DFT results

* CoLaSr (Cmcm, No. 63): PBEsol volume 30.6 Å³/atom
* Sn2CAs4 (Aea2, No. 41): rev-vdW-DF2 (remark: doubtful: it includes the strain energy of another functional's geometry) E_form 0.49 eV per atom
* CsKPdGe2 (P-6m2), +2% biaxial strain in the (10-10) plane: LDA volume 39.5 Å³/atom
* Sr2SiF8 (C2/m, No. 12): r2SCAN+D3(BJ) volume 14.0 Å³/atom
* Mo3S3Se2Te (Cm, No. 8), -0.75% biaxial strain parallel to (001): r2SCAN+D3(BJ) strain energy Es 1.645 meV per atom, half-trace of the in-plane stress tensor (compression negative) -1.776 GPa
* Al5RuTi (P4/mmm, No. 123): HSE06 E_form -0.54 eV per atom
* Hf2ZrWN4 (P3m1): r2SCAN+SOC mean density of states in a window of roughly ±0.2 eV centred on EF 0.320 states/eV per atom
* YOs (P63/mmc): LDA mean density of states in a window of roughly ±0.2 eV centred on EF 0.384 states/eV per atom, average Fermi velocity 7.266 10⁵ m/s